Simulation summary

[DFT-HSE06] rutile SnO2 (P4_2/mnm, tetragonal), H–vacancy defect pair (H_i–Vac_Sn), charge -2, spin 1/2, about C1 symmetry, nucleus: H with 1 O at 0.98 Å, part of the defect, 3.44 Å from the atom with the most spin: eigenvalue of A(¹H) closest to zero = -1.80 MHz, ¹H principal hyperfine coupling constant (intermediate in magnitude) = -1.92 MHz, ¹H A-tensor principal component of greatest magnitude = 3.69 MHz
[DFT-HSE06] bixbyite In2O3 (Ia-3), Zn on In's site next to interstitial H, charge +1, spin 1/2, on the In site with 6 O at a mean 2.19 Å, about C1 symmetry, nucleus: H with 1 O at 0.98 Å, part of the defect, 5.14 Å from the atom with the most spin: eigenvalue of A(¹H) closest to zero = -0.62 MHz, ¹H principal hyperfine coupling constant (intermediate in magnitude) = -0.62 MHz, ¹H A-tensor principal component of greatest magnitude = 1.02 MHz
[DFT-HSE06] wurtzite GaN, H in an interstitial position (H_i), charge 0, spin 1/2, about C3v symmetry, nucleus: H with 3 Ga at 2.05 Å and 3 N at 2.14 Å, part of the defect and with the most spin (remark: this charge is never the stable one): eigenvalue of A(¹H) closest to zero = 1179 MHz, ¹H principal hyperfine coupling constant (intermediate in magnitude) = 1179 MHz, ¹H A-tensor principal component of greatest magnitude = 1181 MHz
[DFT-HSE06] 3C-SiC (F-43m, cubic), H–vacancy defect pair (H_i–Vac_C), 3C polytype, charge 0, spin 1/2, about C2v symmetry, nucleus: H with 2 Si at 1.63 to 1.66 Å, part of the defect, 1.63 Å from the atom with the most spin: eigenvalue of A(¹H) closest to zero = -25.3 MHz, ¹H principal hyperfine coupling constant (intermediate in magnitude) = -95.0 MHz, ¹H A-tensor principal component of greatest magnitude = -95.6 MHz